DFT results

one Al adatom on strained Pt(111) (ε$_{xx}$ = ε$_{yy}$ = +3%) by transition-state theory on r2SCAN+rVV10 with PBEsol's prefactor (remark: not checked against measurements; the slab's magnetism may be an artefact; the prefactor is assumed, and may be tenfold off) => rate per path of exchange with a surface atom (25 °C) 12 s⁻¹, rate per path of exchange with a surface atom (100 °C) 2600 s⁻¹, rate per path of exchange with a surface atom (250 °C) 1.2e+06 s⁻¹, rate per path of exchange with a surface atom (400 °C) 3.7e+07 s⁻¹
CoSi$_2$ (cobalt disilicide) (space group #225), free-standing (110) slab, 1.13 nm thick,, 6-atomic-layer slab, ordered H adsorption on the top side at a coverage of 5 × 10¹⁴ atoms/cm² by r²SCAN (remark: this method missed its lab check on elements' work functions) => work function (mean of the top and bottom faces) 4.93 eV
AlN (aluminum nitride), boron atom occupying an aluminum lattice site neighboring a hafnium atom occupying an aluminum lattice site (B$_{Al}$–Hf$_{Al}$), charge state 0, total spin 1/2, approximate point group C1 by PBEsol on HSE06 geometries => net spin on all the Al atoms 0.31 electrons, net spin on all the B atoms 0.03 electrons, net spin on all the Hf atoms 0.34 electrons, net spin on all the N atoms 0.32 electrons
reaction Hf(NH)Cl$_3$* + H* → Hf(NH)Cl$_2$* + HCl* on the Hf/N-terminated HfN(100) surface by harmonic transition-state theory on rev-vdW-DF2 (remark: this method missed its lab check on barriers; freeing the products takes more than this barrier; the path's real top is probably higher; only an estimate, as no saddle converged; a reactant or product has no intact minimum) => log10 of the forward rate constant in s⁻¹ (200 °C, per site at unit coverages) -18.5, log10 of the forward rate constant in s⁻¹ (300 °C, per site at unit coverages) -12.7, log10 of the forward rate constant in s⁻¹ (400 °C, per site at unit coverages) -8.7
amorphous SiO$_2$ surface with 4.1 OH nm⁻², etch step (*O)2SiF2 + HF(g) + NH3(g) → (*O)SiF3 + *OH + NH3(g) (HF breaking the Si-O back bond, with NH3 as the proton's relay), four-coordinate silicon site, initial bond distances 1.58 and 1.58 Å to fluorine, 1.59 and 1.61 Å to oxygen, 1.45 nm² cell by r2SCAN+rVV10 (remark: one patch of a glass that a learned potential made; one site of one small amorphous model; the reference surface relaxed to a lower form; the saddle covers only a later part of the step; the surface is metastable, as it has a lower form) => zero-point correction to the activation barrier (from the start of the path) -0.10 eV, zero-point correction to the transition-state energy (relative to the separated reactants) 0.16 eV
step HCOOH* → COOH* + H* on DMPD-precovered Ru(0001) (1.3 DMPD/nm²), 1.59 nm² cell, dmpd: 2,4-dimethylpentadienyl by r2SCAN+rVV10//rev-vdW-DF2 (remark: the same calculation in rev-vdW-DF2 missed its lab check on clean surfaces' barriers; the saddle has no imaginary mode on a rigid slab; the clean surface's cell may differ in width) => energy of the transition state less that on the clean surface, both relative to the gas 0.22 eV
[NiBr$_2$(H$_2$O)$_4$] species in an aqueous medium, octahedral, S = 1 by ωB97M-V/SMD//B3LYP-D4 with no outer waters => Wiberg bond order from Ni to Br 0.28, lowest Wiberg bond order from Ni to water 0.14, highest Wiberg bond order from Ni to water 0.16
amorphous indium gallium zinc oxide with an atomic ratio of In:Ga:Zn = 3:2:1, O atom (bonded to 1 In, 1 Ga and 1 Zn at 1.94 to 2.03 Å), defect-free quenched configuration #3 by r²SCAN (remark: such values missed their lab check; a learned potential made the glass) => quadrupole coupling C_Q of ¹⁷O 3.74 MHz, field-gradient asymmetry η 0.84